crystal  symmetry  method  transverse elastic wave velocity in the polycrystal [km s⁻¹]  elastic-constant Debye temperature TD [K]
Cd2HgZnS2Se2  Aem2  PET-OMAD-S (machine-learned potential)  1.739  199.4
GeCSi4  C2221, no. 20  PET-OMAD-S (machine-learned potential)  4.636  603.5
LuSc3Au4Sn4  P-43m  PET-OMAD-S (machine-learned potential)  2.075  244.9
InGa3S6  R3  GGA-PBE  2.309  286.5
Hf2CN  P4/mmm  LDA  3.957  575.3
Si7Ge  P-43m, no. 215  Tersoff (force field)  4.391  532.7
Al3InP4  P-43m, no. 215  r²SCAN  3.906  464.2
Cs2MgZnF6  Fm-3m  GGA-PBEsol  2.622  355.7
Li4SnGe3N4O4  P1, no. 1  MACE-MPA-0 (machine-learned potential)  3.494  503.9
Zn3CdO4  P-43m, no. 215  SevenNet-0 (machine-learned potential)  2.344  331.1
Y4In3Cu  Im-3m, no. 229  GGA-PBEsol  2.212  253.3
Bi3Y2LuO9  P31m, no. 157  SevenNet-0 (machine-learned potential)  1.924  264.3
Ti2SiGeO8  Immm, no. 71  SevenNet-l3i5 (machine-learned potential)  5.098  789.8
Y2AsPO8  I-4m2, no. 119  LDA  3.589  521.2
GaAl4As4P  I-4, no. 82  GFN1-xTB (tight binding)  2.831  336.1
Na3AgLi4S4  P-43m, no. 215  SevenNet-0 (machine-learned potential)  2.262  281.1
Hf2InN3  Immm  PET-OMat-S (machine-learned potential)  2.809  404.4
Hf2ZrSnO8  Cm  SevenNet-l3i5 (machine-learned potential)  2.523  349.1
Ca2Mg4As3N  Cm  PET-MAD-S 1.6 (machine-learned potential)  3.230  385.7
Sn2TiSiO8  Immm, no. 71  SevenNet-l3i5 (machine-learned potential)  4.225  631.8
Si6Sn3Ge2C  P3  r²SCAN  3.591  424.8
Ni4FePt3  I4/mmm, no. 139  MACE-MPA-0 (machine-learned potential)  2.536  359.0
Li2TaNbO6  R3, no. 146  GGA-PBEsol  2.605  389.1
Al2InB3As6  Cm, no. 8  PET-OMat-S (machine-learned potential)  3.229  396.1
Ni2Cu3Au3  P2/m, no. 10  PET-OMat-S (machine-learned potential)  1.797  251.1
Ba2TaSnO6  Fm-3m  GGA-PBEsol  3.009  406.1
CoNi2PdSi8  Pmm2, no. 25  SevenNet-0 (machine-learned potential)  1.838  259.0
luzonite-type InGa3P4  -  PET-MAD-S 1.6+D3(BJ) (machine-learned potential)  3.191  381.3
Fe2Pt8Co5Ni  I-42m  EAM (force field)  1.961  281.1
Mg6AsP3  R-3m, no. 166  GGA-PBEsol  3.983  469.8
Zr3TiLi4  I4mm, no. 107  PET-OMat-S (machine-learned potential)  2.206  263.7
Ag3Pt  Pm-3m, no. 221  r²SCAN  1.731  227.5